Computed values

Task: estimate the DFT-LDA result for rhombohedral La$_{2}$SeF$_{2}$Cl$_{2}$ [R-3m, no. 166] (uniaxially strained by -1.2% along [1-100]).
Answer: energy difference ΔE with respect to the unstrained lattice 1.093 meV/atom and σ$_{uniaxial}$ (tensile > 0) -1.381 GPa

Q: What does GW (G₀W₀@r2SCAN) give for tetragonal AgCdPO$_{4}$ [I-4, no. 82] (lattice fixed to that of NaCdPO$_{4}$)?
A: The calculated energy band gap is 3.84 eV.

Q: What does HSE06+D3(BJ) give for Ag2BrI3 [Pm] (remark: doubtful: it relaxed to a cell whose proportions differ from the given one's by over 8%)?
A: The electronic DOS in a window of about ±0.4 eV centered on the Fermi energy is 0.396 states/eV per atom.

Task: estimate the PET-OMat-S (machine-learned potential) result for Zn2GeO4 [I-42m].
Answer: min. optical phonon freq. at Γ (imag. as negative) 130.4 cm^-1, mean κ$_{lat}$ (T = 300 K) 17.98 W/m·K, lattice thermal conductivity perpendicular to the c axis at 300 K 15.64 W/m·K, c-axis κ$_{lat}$ at 300 K 22.66 W/m·K and mean κ$_{lat}$ of the monoisotopic crystal at T = 300 K 18.83 W/m·K

Task: estimate the GGA-PBEsol result for monoclinic TiW [P2$_{1}$/m, no. 11].
Answer: λ$_{ep}$ 0.586 and electronic MFP λ$_{e}$ (T = 300 K) 3.770 nm

Q: What does MACE-MPA-0 (machine-learned potential) give for rhombohedral Ca$_{2}$PdSe [R-3m, no. 166]?
A: The compression modulus is 43 GPa.

Q: What does PET-OMat-S (machine-learned potential) give for tetragonal AIS (ε$_{biax}$ = -4.5% in the (001) plane)?
A: The energy difference ΔE with respect to the unstrained lattice is 14.63 meV/atom and the mean biaxial stress (tension positive) is -2.103 GPa.

Q: What does HSE give for tetragonal YPd$_{2}$P$_{2}$ [P4/mmm, no. 123]?
A: The formation enthalpy is -1.06 eV/atom.

Task: estimate the evGW0@r2SCAN result for ScZnInO4 [Imma].
Answer: calculated energy band gap 4.28 eV

Q: What does MACE-MPA-0 (machine-learned potential) give for monoclinic Cd$_{4}$Zn$_{2}$SeS$_{3}$Te$_{2}$ [C2, no. 5] (ε$_{biax}$ = -3% in the (001) plane)?
A: The min. optical phonon freq. at Γ (imag. as negative) is 29.77 cm^-1.

Task: estimate the r2SCAN+D3(BJ)-ATM result for monoclinic Rb$_{2}$H$_{2}$Te [C2/c, no. 15].
Answer: formation enthalpy -0.75 eV/atom

Q: What does SOGGA give for orthorhombic TiCu [Pmmm, no. 47] (lattice fixed to that of TiIr)?
A: The total magnetic moment per atom is 0.42 μB per atom.

Task: estimate the GGA-PBEsol result for tetragonal ScW$_{2}$Al$_{4}$ [I4/mmm, no. 139].
Answer: C33 365.2 GPa, C44 76.45 GPa, polycrystalline Poisson's ratio ν (Hill average) 0.242, longitudinal sound velocity v$_{l}$ (polycrystalline) 6.099 km/s, transverse elastic wave velocity in the polycrystal 3.559 km/s and elastic Debye temperature θ$_{D}$ 463.2 K

Q: What does MACE-MPA-0 (machine-learned potential) give for tetragonal CuAuSn [I4/mmm, no. 139]?
A: The cell volume per atom is 18.9 Å3/atom.

Q: What does r²SCAN give for cubic YPd$_{2}$Ga [Fm-3m, no. 225]?
A: The formation enthalpy is -0.82 eV/atom.

Q: What does GGA-PBEsol give for monoclinic Ba$_{2}$Ag$_{5}$BiS$_{6}$ [C2/m, no. 12]?
A: The cell volume per atom is 22.5 Å3/atom.

Q: What does MACE-MPA-0 (machine-learned potential) give for tetragonal Au$_{2}$HgGeTe$_{4}$ [I-42m, no. 121]?
A: The min. optical phonon freq. at Γ (imag. as negative) is 18.89 cm^-1.

Q: What does LAK give for orthorhombic HfTi$_{2}$O [Cmmm, no. 65]?
A: The electronic DOS in a window of about ±0.2 eV centered on the Fermi energy is 0.470 states/eV per atom and the mean Fermi velocity ⟨v$_{F}$⟩ is 3.677 10⁵ m/s.

Q: What does r²SCAN give for monoclinic ScGaSb$_{2}$S$_{6}$ [Pm, no. 6] (remark: doubtful: it relaxed to a cell whose proportions differ from the given one's by over 8%)?
A: The cell volume per atom is 26.1 Å3/atom.

Task: estimate the vdW-DF2 result for rhombohedral BaGeO [R-3m, no. 166] (lattice fixed to that of BaGeF).
Answer: electronic DOS in a window of about ±0.2 eV centered on the Fermi energy 0.428 states/eV per atom

Q: What does GGA-PBEsol give for ZrCo4Sn [F-43m]?
A: The min. optical phonon freq. at Γ (imag. as negative) is 95.14 cm^-1.

Q: What does GGA-PBEsol give for rhombohedral ScMnFeCo$_{3}$ [R3m, no. 160]?
A: The cell volume per atom is 12.5 Å3/atom.

Q: What does DFT-LDA give for tetragonal CaSn$_{2}$Sb [P4/mmm, no. 123]?
A: The electronic DOS in a window of about ±0.2 eV centered on the Fermi energy is 0.493 states/eV per atom.

Q: What does r²SCAN give for CsTlO2 [R-3m]?
A: The calculated minimum direct band gap is 1.570 eV.

Q: What does HSE give for Cd3Sn [Pm-3m] (remark: doubtful)?
A: The electronic DOS in a window of about ±0.2 eV centered on the Fermi energy is 0.428 states/eV per atom and the mean Fermi velocity ⟨v$_{F}$⟩ is 11.23 10⁵ m/s.

Q: What does PBEsol+SOC give for Y3MoO6 [R-3]?
A: The largest atomic spin magnetic moment is 0.033 μB.

Task: estimate the PET-OMAD-S (machine-learned potential) result for rhombohedral CdSnSeTe [R3m, no. 160].
Answer: cell volume per atom 34.6 Å3/atom

Q: What does BEEF-vdW give for orthorhombic Mg$_{2}$Sn$_{4}$S$_{5}$Se [Pmm2, no. 25] (remark: doubtful: the gap is so narrow that the bands may be inverted)?
A: The directionally averaged hole effective mass (harmonic mean) is 0.240 mₑ.

Task: estimate the GGA-PBEsol result for AgAuCaGeTe4 [I-4] (remark: without LO-TO splitting).
Answer: highest Γ-point phonon frequency 209 cm^-1

Q: What does GGA-PBEsol give for Al2B4N3P3 [C222] (+3% uniaxial strain along [100])?
A: The cell volume per atom is 10.3 Å3/atom.

Task: estimate the r²SCAN result for monoclinic ScAg$_{3}$As$_{2}$O$_{8}$ [C2/m, no. 12] (uniaxially strained by +2% along [010]).
Answer: cell volume per atom 13.5 Å3/atom

Task: estimate the r²SCAN result for rhombohedral Ti$_{6}$CSb [R-3, no. 148].
Answer: cell volume per atom 16.2 Å3/atom